Q: What does PBEsol give for BiAuCs2 (space group Cmcm, orthorhombic)?
A: The calculated Eg (direct) is 0.898 eV.

Task: estimate the DD-r2SCANH result for CISb (space group Pmmn, orthorhombic).
Answer: calculated Eg (direct) 3.604 eV